Simulation summary

When KCu2Cl4 (space group Fddd) is calculated with r²SCAN+U+rVV10, the nearest neighbours (Cu–Cl) is 2.34 Å and the nearest neighbours (K–Cl) is 3.00 Å. We ran DFT (r2SCAN) on Hf2Ta3Ga4 (space group P21/c) and found that its nearest neighbours (Ga–Ga) is 2.50 Å, its nearest neighbours (Ta–Ga) is 2.58 Å and its nearest neighbours (Hf–Ga) is 2.73 Å. When RbPm<sub>2</sub>F<sub>7</sub> (space group Cmmm) is calculated with DFT (r2SCAN), the nearest neighbours (Pm–F) is 2.26 Å and the nearest neighbours (Rb–F) is 3.12 Å. We ran DFT (r2SCAN) on V<sub>2</sub>RhPt (space group Cmmm) and found that its nearest neighbours (V–Pt) is 2.69 Å and its nearest neighbours (V–Rh) is 2.69 Å. When HgScF<sub>5</sub> (space group Immm) is calculated with r²SCAN+rVV10, the nearest neighbours (Sc–F) is 2.00 Å and the nearest neighbours (Hg–F) is 2.12 Å. We ran DFT (r2SCAN) on Ba<sub>2</sub>RhC<sub>2</sub> (space group P-3m1) and found that its nearest neighbours (C–C) is 1.30 Å, its nearest neighbours (Rh–C) is 2.01 Å and its nearest neighbours (Ba–C) is 2.98 Å. When Rb<sub>2</sub>UOs<sub>3</sub>O<sub>12</sub> (space group C2) is calculated with DFT (r2SCAN), the nearest neighbours (Os–O) is 1.87 Å, the nearest neighbours (U–O) is 2.07 Å and the nearest neighbours (Rb–O) is 3.07 Å. We ran DFT (r2SCAN) on Cs<sub>2</sub>KAl<sub>3</sub>F<sub>12</sub> (space group R-3m) and found that its nearest neighbours (Al–F) is 1.75 Å, its nearest neighbours (K–F) is 2.59 Å and its nearest neighbours (Cs–F) is 2.98 Å.